Calculated properties

1. α-cristobalite SiO2(101) with a single-silanol density of 4.9 nm⁻², band of the bend of CH bonded to two C and Hf (mixed with the C-C stretch of CH bonded to two C and Hf; the 2nd highest in wavenumber of 4 such; 6 modes per cell) at the reacting site after the step O-H* + Hf(MeCp)2Me(OMe) → O-Hf(MeCp)2Me* + MeOH, 1.6 nm² supercell: r2SCAN+rVV10 (remark: not checked against measurements; the product may have lower forms) absolute IR intensity A per cell (E-field perpendicular to the surface) 22 km/mol
2. hydroxylated m-ZrO2(001) with 7.5 bridging OH/nm², band of the Zr-O stretch of O bonded to Mo and Zr (one mode per cell) at the reacting site after the step O-H* + MoO2Cl2 → O-MoO2Cl* + HCl, 1.1 nm² supercell: DFT-PBEsol (remark: not checked against measurements; the product may have lower forms; less sure, as it couples to atoms that were held; rough, from few k-points) IIR per cell (in-plane, x + y) 7.0 km/mol
3. bare Si(001) slab with the (2×1) reconstruction, band of the antisymmetric B-H stretch of BH2 bonded to Si and Sn (one mode per cell) at the reacting site after the step BH3(g) → BH2* + H* (at the two atoms of one dimer (bare Si and bare Sn)), 2.4 nm² supercell: DFT-PBEsol (remark: not checked against measurements; the product may have lower forms) absolute IR intensity A per cell (E-field perpendicular to the surface) 0.0 km/mol
4. amorphous Al2O3 with 7.2 F per nm², band of the antisymmetric Al-F stretch of F bonded to two Al (one mode per cell), 1.1 nm² cell: r2SCAN+rVV10 (remark: not checked against measurements; one small patch, and a learned potential made the glass; less sure, as it couples to atoms that were held) absolute IR intensity A per cell (E-field perpendicular to the surface) 0.9 km/mol